According to GGA-PBEsol, the (0001) surface of Ta3Mo4 (R-3m) (19.5 Å film) has a D(E) averaged from about 0.2 eV below to about 0.2 eV above E$_{F}$ of 0.726 states/eV per atom.